Computed values

Calculations on H_i in a-InGaZnO4 (quench rate 3 K/ps) (S2 (168-atom structural model)) with HSE06 (remark: a learned potential made the glass; not checked against measurements; the RPA puts such levels lower in energy) yield a (+1/-1) CTL below the CBM (minimum-energy site for each charge, hydridic H only at -1) of -0.94 eV and an Ec − E(+1/-1), lowest-energy site for each charge state of -0.73 eV.